First-principles data

Crystal & Space group & System & Method & Remark & Result & observed \\
\hline
CsGeBr$_{2}$Cl & Cm & (010) slab, film 4.0 angstroms in thickness & DFT-PBE & - & EA 2.54 eV & - \\
MnP-type PtGe & Pnma & (001) surface, 12.1 Å film & DFT (LDA) & - & vacuum work function 4.84 eV & - \\
CsCl-type MnPd & - & - & DFT-PBEsol & - & average DOS within approximately ±0.4 eV of the Fermi level 0.647 states/eV per atom; largest local magnetic moment (spin contribution) 3.772 Bohr magnetons & MnPd (P4/mmm): ordered moment 4.4 μB (for Mn, neutron diffraction) \\
Li$_{2}$PbGeSe$_{4}$ & I$\bar{4}$ & - & HSE06@PBE & - & theoretical maximum gap around the Fermi energy 1.252 eV; theoretical energy gap between occupied and unoccupied states 1.252 eV & - \\
tantalum niobium oxide TaNbO$_{3}$ & Cm & - & DFT-PBEsol & doubtful: the average over energy may be far from the value at the Fermi level itself, and can even change the other way & average DOS within approximately ±0.4 eV of the Fermi level 0.232 states/eV per atom & - \\
hafnium tungsten oxide HfWO$_{4}$ & Cmmm & (010) slab, film 6.9 angstroms in thickness & DFT-r2SCAN & - & theoretical band gap E$_{g}$ 0.00 eV & - \\
yttrium niobium oxide YNbO$_{4}$ & P2/c & (010) slab, film 10.8 angstroms in thickness & DFT-PBE & - & EA 3.64 eV & - \\
Ca$_{3}$GeS & Pnma & N$_{\mathrm{S}}$, 12.5% N doping & r2SCAN+rVV10 & doubtful: the moment doesn't fit the electron count, so bands are partly filled on this k-mesh & M$_{tot}$ per cell 0.736 Bohr magnetons; largest local magnetic moment (spin contribution) 0.054 Bohr magnetons & - \\